Calculated properties

CaCuO2 [P4/mmm], +2% biaxial strain in the (100) plane, other dimensions held | PET-OMat-S (machine-learned potential) | total energy per atom referenced to zero strain: 7.405 meV/atom | mean in-plane stress (negative in compression): 4.596 GPa
wurtzite zinc oxide, +3.6% biaxial strain in the (0001) plane, other dimensions held | PET-MAD-S 1.6 (machine-learned potential) | total energy per atom referenced to zero strain: 30.07 meV/atom | mean in-plane stress (negative in compression): 10.56 GPa